Compound & Space group & Functional & Result \\
\hline
Sr2Ag2NpS5 & C2/m & r2SCAN & electron density of states mass 13 m_e; effective density of conduction states at 300 K 1.1e+21 per cm³; distance to the next conduction band of its spin 0.00 eV; hole mass 1.6 m_e; hole density of states mass 2.2 m_e; effective density of valence states at 300 K 8.2e+19 per cm³ \\
Li2SrBe4O6 & P4/ncc & r2SCAN & electron density of states mass 2.7 m_e; effective density of conduction states at 300 K 1.1e+20 per cm³; distance to the next conduction band 0.00 eV; hole mass 3.7 m_e; hole density of states mass 11 m_e; effective density of valence states at 300 K 9e+20 per cm³ \\
Sr3Th3NpN8 & R-3m & r2SCAN & electron density of states mass 1.5 m_e; effective density of conduction states at 300 K 4.8e+19 per cm³; distance to the next conduction band of its spin 0.07 eV; hole mass 46 m_e; hole density of states mass 11 m_e; effective density of valence states at 300 K 8.9e+20 per cm³ \\
LiTlCeBr6 & P-31c & r2SCAN+rVV10 & electron density of states mass 37 m_e; effective density of conduction states at 300 K 5.8e+21 per cm³; distance to the next conduction band 0.00 eV; hole mass 0.93 m_e; hole density of states mass 0.90 m_e; effective density of valence states at 300 K 2.1e+19 per cm³ \\
FeP5O15 & P21/m & r2SCAN+U+rVV10 & electron density of states mass 18 m_e; effective density of conduction states at 300 K 2e+21 per cm³; distance to the next conduction band of its spin 0.00 eV; hole mass 5.3 m_e; hole mass within layers 3.7 m_e; hole density of states mass 4.0 m_e \\
AgNO3 & R-3c & r2SCAN & electron density of states mass 4.4 m_e; effective density of conduction states at 300 K 2.3e+20 per cm³; distance to the next conduction band 0.00 eV; hole mass 3.1 m_e; hole density of states mass 6.6 m_e; effective density of valence states at 300 K 4.3e+20 per cm³ \\
Ba2AgSbO6 & I4/m & r2SCAN & electron density of states mass 11 m_e; effective density of conduction states at 300 K 8.9e+20 per cm³; distance to the next conduction band 4.15 eV; hole mass 3.5 m_e; hole density of states mass 10 m_e; effective density of valence states at 300 K 8.3e+20 per cm³ \\
C4H6AuClN2 & P-1 & r2SCAN+rVV10 & electron density of states mass 7.5 m_e; effective density of conduction states at 300 K 5.2e+20 per cm³; distance to the next conduction band 0.02 eV; hole mass 1.5 m_e; hole density of states mass 2.8 m_e; effective density of valence states at 300 K 1.2e+20 per cm³ \\
Ca3Fe2Mo2O12 & P1 & r2SCAN+U & electron density of states mass 4.6 m_e; effective density of conduction states at 300 K 2.4e+20 per cm³; distance to the next conduction band of its spin 0.02 eV; hole mass 7.9 m_e; hole density of states mass 7.8 m_e; effective density of valence states at 300 K 5.5e+20 per cm³ \\
Zn3Ga2(SeO3)6 & P21/c & r2SCAN & electron density of states mass 10 m_e; effective density of conduction states at 300 K 8e+20 per cm³; distance to the next conduction band 0.00 eV; hole mass 4.6 m_e; hole density of states mass 4.6 m_e; effective density of valence states at 300 K 2.5e+20 per cm³ \\
Y3Ag3ZrTe8 & R-3m & r2SCAN+rVV10 & electron density of states mass 1.0 m_e; effective density of conduction states at 300 K 2.6e+19 per cm³; distance to the next conduction band 0.00 eV; hole mass 0.30 m_e; hole density of states mass 0.66 m_e; effective density of valence states at 300 K 1.3e+19 per cm³ \\
ilmenite-type ZnSiO3 & R-3 & r2SCAN & electron density of states mass 0.37 m_e; effective density of conduction states at 300 K 5.6e+18 per cm³; distance to the next conduction band 3.17 eV; hole mass 3.4 m_e; hole density of states mass 13 m_e; effective density of valence states at 300 K 1.2e+21 per cm³ \\